Calculated properties

Crystal, Space group, Method, Result
CaZnAl2, R-3m, GGA-PBEsol, formation energy per atom -0.1 eV/atom
ordered Al0.25Ga0.75Se, "C2, No. 5", DD-r2SCANH, calculated minimum direct energy gap 2.018 eV
In3PSb2, "P3m1, No. 156", GGA-PBEsol, formation energy per atom -0.1 eV/atom
Ir3MoTi4, "I4/mmm, No. 139", PET-OMat-S (machine-learned potential), formation energy per atom -0.8 eV/atom